* hexagonal Cu9Mg2Dy (space group P6_3/mmc): r2SCAN meta-GGA (remark: 4f moments left out) net magnetization 0.00 μ_B/atom